When Cr1 Fe1 Mn2 Zr2 (No. 12) is calculated with DFT-PBEsol (remark: doubtful), the D(E) averaged from about 0.4 eV below to about 0.4 eV above EF is 1.012 states/eV per atom, the spin polarization near the Fermi level is 3.63 %, the Hill shear modulus is 64.96 GPa, the Hill-averaged Young's modulus is 173.8 GPa, the highest Gamma-point phonon wavenumber of the calculated cell is 334.2 1/cm and the maximum spin magnetic moment on a single atom is 1.247 μB.